Compound	System	Theory	Remark	Result
borophosphosilicate glass with three B and two P to 14 Si (modelled as Si28B6P4O75)	reaction P-O + H2 → P-H + H-O of one molecule with one P-O bond, at one 1.56 Å bond picked as typical, with the attacked P bonded to 4 O, and the leaving O to 1 P and 1 Si at an angle of 147° to the bond, at the transition state	r2SCAN+rVV10	the glass is a bond-switching model; the highest of 2 saddles; the H passes by way of another atom; a higher saddle may lie on the way	imaginary frequency (rest of the glass fixed) 1516 cm^-1; separation between the P under attack and the departing O 1.60 Å; distance of the molecule's attacking hydrogen atom from the attacked phosphorus atom 1.74 Å; internuclear distance r between the attacking and transferred H atoms of the molecule 1.05 Å; O(leaving)–H(transferred) distance 3.13 Å
hydrogenated amorphous silicon carbonitride (SiCN:H) with 39% H (modelled as Si36N22C28H54)	reaction Si-C + CH3OH → Si-OCH3 + H-C of one molecule with one Si-C bond, at one 1.9 Å bond picked as typical, with the attacked Si bonded to 1 N and 3 C, and the leaving C to 1 H and 3 Si at angles of 104°, 110° and 121° to the bond, at the transition state	r2SCAN+rVV10	the glass is a bond-switching model	imaginary frequency (rest of the glass fixed) 463 cm^-1; separation between the Si under attack and the departing C 2.26 Å; Si(attacked)–O(molecule) distance 1.84 Å; r(O_mol···H_transferred) 1.46 Å; C(leaving)–H(transferred) distance 1.21 Å
porous organosilica glass (SiCOH) with Me/Si = 2/3 (simulation cell: Si27C18O45H54)	reaction Si-CH3 + HF → Si-F + CH4 of one molecule with one Si-CH3 bond, transition state for one representative 1.83 Å Si–C bond, attacked Si coordinated by 3 O and 1 C, leaving C by 3 H and 1 Si at 110°, 110° and 112° to that bond	r2SCAN+rVV10	the glass is a bond-switching model	imaginary frequency (rest of the glass fixed) 745 cm^-1; separation between the Si under attack and the departing C 2.08 Å; Si(attacked)–F(molecule) distance 1.92 Å; r(F_mol···H_transferred) 1.22 Å; C(leaving)–H(transferred) distance 1.31 Å